cubic Sc2O3, F-H pair (F_{O}–H_{i}), charge 0
functional: DFT (r2SCAN)
remark: such values missed their lab check, which had only other elements
initial-state shift in Sc 2p core-electron binding energy (ΔCEBE) from its perfect-crystal value, for a single atom 3.8 Å from the defect center: -0.03 eV
initial-state shift in Sc 2p core-electron binding energy (ΔCEBE) from its perfect-crystal value, for a single atom 6.1 Å from the defect center: -0.20 eV